## ErScO2Se (P21/m)
r²SCAN results
electrons per atom (filled shells, Er 5d): 1.4
band centre from the valence band top (filled shells, Er 5d): -3.66 eV
electrons per atom (filled shells, Sc 3d): 1.3
band centre from the valence band top (filled shells, Sc 3d): -3.61 eV
electrons per atom (filled shells, O 2p): 4.9
band centre from the valence band top (filled shells, O 2p): -3.70 eV

## Pd<sub>6</sub>Ca<sub>2</sub>BSb (R-3m, rhombohedral)
r²SCAN results
states at Fermi level with spin-orbit coupling: 0.43 per eV per atom

## BeLi<sub>2</sub>SiSe<sub>4</sub> (I-4, tetragonal)
r²SCAN results
electron density of states mass: 0.42 m_e
effective density of conduction states at 300 K: 6.9e+18 per cm³
distance to the next conduction band: 0.55 eV
hole mass: 0.73 m_e
hole density of states mass: 0.69 m_e
effective density of valence states at 300 K: 1.4e+19 per cm³

## ZnAgHf<sub>2</sub> (P4mm, tetragonal)
r²SCAN results
colour CIELAB (L*): 79
colour CIELAB (a*): -1
colour CIELAB (b*): -3
colour CIELAB (C*): 3

## PrNiGa (Pnma)
r²SCAN results
elastic constant (C11): 145 GPa
elastic constant (C12): 43.7 GPa
elastic constant (C13): 73.2 GPa
elastic constant (C22): 137 GPa
elastic constant (C23): 57.6 GPa
elastic constant (C33): 114 GPa

## CrZr<sub>5</sub>Sb<sub>2</sub> (I4/mcm, tetragonal)
r²SCAN results
net moment: 0.00 μB/atom

## Cs4SnGe3Cl12 (Im-3m)
r2SCAN+rVV10 results
band centre from the valence band top (filled shells, Ge 4s): -7.48 eV
electrons per atom (filled shells, Ge 4p): 1.6
electrons per atom (filled shells, Cl 3p): 5.5
band centre from the valence band top (filled shells, Cl 3p): -4.25 eV

## TaOAt<sub>2</sub> (C2/m, monoclinic)
r2SCAN+SOC results
valence spin splitting: 0.00 meV
valence spin splitting coefficient α: 0.00 eV Å
conduction spin splitting: 0.00 meV
conduction spin splitting coefficient α: 0.00 eV Å

## RbLiSm2S4 (Cmcm)
r2SCAN+rVV10 results
electron density of states mass: 0.72 m_e
effective density of conduction states at 300 K: 1.5e+19 per cm³
distance to the next conduction band: 0.01 eV
hole mass: 1.5 m_e
hole density of states mass: 4.1 m_e
effective density of valence states at 300 K: 2.1e+20 per cm³

## NpAcN<sub>2</sub>I (P2<sub>1</sub>/m, monoclinic), 237Np Mössbauer spectrum
r2SCAN+rVV10 results
isomer shift against NpAl2 (Np): -13 mm/s

## Ga<sub>4</sub>Ir<sub>5</sub>Mo (P4/mmm, tetragonal)
r²SCAN results
resistivity times mean free path along worst axis: 15.2 ×10⁻¹⁶ Ω m²

## VFeB (Pmma)
r²SCAN results
net moment: 0.00 μB/atom